Computed values

Task: estimate the DFT-r2SCAN result for Al5 Au1 Ca1 Pt1 (Imm2).
Answer: bulk modulus 96 GPa

Task: estimate the DFT-r2SCAN result for Mg2 Sc1 Zr2 (I4/mmm).
Answer: field gradient's asymmetry (Zr) 0.00, quadrupole coupling size (Zr) 6.66 MHz and highest NQR line (Zr) 2.00 MHz